According to r2SCAN, Li2PbTa2O7 (space group I4/mmm) has an occupation n_2p per O atom of 5.0 and an oxygen 2p band centre (filled states only, valence band top at zero) of -2.41 eV.
According to r2SCAN, Nb5RuPt4 (space group P4/mmm) has a modulus of elasticity in shear of 100 GPa, an E of 264 GPa, a Poisson ratio (ν) of 0.32, a density of 13.9 g/cm3, a B of 244 GPa and an A_U of 1.0.
According to HSE06, NiCrAsO6 (space group P4_2nm) has a largest sphere-integrated Cr moment magnitude of 1.70 μ_B and a largest sphere-integrated Ni moment magnitude of 1.01 μ_B.
At the r2SCAN+rVV10 level, BaAc2I8 (space group C2/m) shows an Ac–I nearest-neighbor distance of 3.31 Å and a Ba–I nearest-neighbor distance of 3.38 Å.